First-principles data

crystal, functional, magnitude of the dipole moment [D], E_HOMO [eV], "calculated HOMO/LUMO gap, ΔEH-L [eV]", zero-point vibrational correction [kJ/mol], "molar entropy under standard conditions of pressure, 298 K [J/(mol K)]", wavenumber of the strongest IR-active mode in the harmonic approximation [cm⁻¹]
gaseous HfF4(SMe2), PBE0-D3(BJ), 5.15, -8.01, 7.49, 224.6, 468, 624